Computed values

(001)-cut slab of alpha-PbO2-type SnO2 (Pbcn) with 3 cationic layers and vacuum on both sides, Miller indices referred to a 4.7 × 5.7 × 5.2 Å cell, clean surface; HSE06 on r²SCAN+rVV10 geometries (remark: not checked against measurements; the k-mesh can miss a band edge); EA (bulk band edge, mean of both faces): 6.06 eV
unsupported (111) thin film of fluorite-structured CeO2 (Fm-3m) with 6 cation layers, 1×2 surface cell, no adsorbates; one-shot HSE06 on r²SCAN+rVV10 orbitals and geometries (remark: not checked against measurements; one-shot gaps come out too wide in this compound; the k-mesh can miss a band edge); EA (bulk band edge, mean of both faces): 2.78 eV
theta-Al2O3 (010) slab model (space group C2/m, 10 cation layers, no substrate), H2O adsorbed on both surfaces at 6 per 64 Å² each, indexed to lattice parameters 11.8, 2.9 and 5.6 Å; one-shot HSE06 on r²SCAN+rVV10 orbitals and geometries (remark: not checked against measurements; sensitive to the arrangement of H; the k-mesh can miss a band edge); EA (bulk band edge, mean of both faces): 0.06 eV
free-standing brookite TiO2(111) slab with 6 cation layers, Miller indices referred to a 9.2 × 5.4 × 5.1 Å cell, clean surface; one-shot HSE06 on r²SCAN+rVV10 orbitals and geometries (remark: not checked against measurements; one-shot gaps come out too wide in this compound; the k-mesh can miss a band edge); mean electron affinity of the two faces: 4.00 eV; computed energy gap (counting any surface states): 4.30 eV
freestanding rutile-type TiO2 (P42/mnm) nanosheet with (110) faces and a thickness of 6 cation layers, 2×1 cell, bare, 2 Lu on Ti sites and 1 O vacancy per 38 Å² cell, dopants in the outermost cation layer; one-shot HSE06 on r²SCAN+rVV10 orbitals and geometries (remark: not checked against measurements; one-shot gaps come out too wide in this compound; the k-mesh can miss a band edge; 4f levels left out); EA (surface nearest the dopants): 3.85 eV; electron affinity (E_vac − E_C), far face: 4.40 eV; computed energy gap (counting any surface states): 3.89 eV
a free-standing (001) film of 6 cation layers cut from polar orthorhombic (Pca21) Hf0.5Zr0.5O2, polar axis c, Hf and Zr in alternate planes, with 2 NH3 taken up on each face per 26 Å² cell, faces named by its polarization as cut; r²SCAN+rVV10 (remark: not checked against measurements; the lowest empty level may be a vacuum state; the film left that phase as it relaxed, and what it became depends on the search; sensitive to the arrangement of H; the k-mesh can miss a band edge); depth of the conduction band minimum below the vacuum level of the negative polar face: 0.48 eV; computed energy gap (counting any surface states): 3.89 eV
freestanding (101)-oriented ZrO2 thin film 8 cation layers thick, cut from the ferroelectric orthorhombic Pca2_1 phase, 1 by 2 cell, polar axis c, positive face gains 3 F⁻ and negative face has as many O swapped out for F per 74 Å² cell; one-shot HSE06 on r²SCAN+rVV10 orbitals and geometries (remark: not checked against measurements; the k-mesh can miss a band edge); electron affinity E_vac − E_C (bulk E_C, surface with positive bound polarization charge): 2.62 eV; electron affinity from the bulk CBM at the negative polar surface: 2.48 eV
a free-standing (211) film of 5 cation layers cut from antipolar orthorhombic (Pbca) HfO2, indexed on a 10.0 × 5.2 × 5.0 Å cell, with 3 HF taken up on each face per 89 Å² cell; r²SCAN+rVV10 (remark: not checked against measurements; sensitive to the arrangement of H; the k-mesh can miss a band edge); EA (bulk band edge, mean of both faces): 3.18 eV
a free-standing (110) film of 10 cation layers cut from rock salt (Fm-3m) GaN, 2×2 cell, with 3 H2O taken up on each face per 50 Å² cell; r²SCAN+rVV10 (remark: not checked against measurements; the film's outer layers changed phase; sensitive to the arrangement of H; the k-mesh can miss a band edge); EA (bulk band edge, mean of both faces): 2.71 eV